Computed values

Calculations on a (010) slab of CdNiF4 in Cmmm (10.4 Å film) with PET-OMat-S (machine-learned potential) yield a surface formation energy of 0.49 J/m2.
Calculations on a (110) slab of ZrAuGa in F-43m (8.8 Å film) with r2SCAN+SOC (remark: doubtful: it includes the strain energy of another functional's geometry) yield a surface formation energy of 1.91 J/m2.
With MACE-MPA-0 (machine-learned potential), we obtain for a (010) slab of La2ScTiO6 in P2_1/c (11.3 Å film) a surface formation energy of 0.86 J/m2.
With HSE06, we obtain for a (100) slab of SrPdCuAsSb in P4/nmm (9.0 Å film) (remark: doubtful: it includes the strain energy of another functional's geometry) a surface formation energy of 0.65 J/m2.